Simulation summary

(010)-oriented CdBe2Se3 surface (Fdd2), d_slab = 17.4 Å | HSEsol | E_vac − E_CBM 3.0 eV
(010)-oriented HgK2Te2 surface (C2/m), d_slab = 3.5 Å | HSE06 | E_vac − E_CBM 2.4 eV
(010)-oriented ordered In0.5Al0.5As0.25Sb0.75 surface (P1), d_slab = 6.6 Å | optPBE-vdW | E_vac − E_CBM 4.7 eV
BaSe2S (P-421m), (100) surface, 10.6 Å film | r²SCAN | E_vac − E_CBM 3.9 eV